| formula | case | method | remark | quadrupole coupling C_Q of ⁶⁷Zn [MHz] |
|---|---|---|---|---|
| amorphous InGaZnO4 of low density (5.53 g/cm³) | Zn atom (bonded to 3 O; to 4 O without the defect; 2.97 Å from the defect) at an O vacancy holding one H (charge -1; as H on metal; the missing O was bonded to 1 In, 1 Ga and 1 Zn; nearest metals Zn at 1.8 Å, In at 2.4 Å, Ga at 2.8 Å, In at 2.9 Å and Zn at 3.0 Å) | LAK on r2SCAN geometries | such values missed their lab check; a learned potential made the glass; metals trap two of the electrons, and in HSE06 such forms are almost never as stable as charge +1; includes a lasting rearrangement of the glass | -10.6 |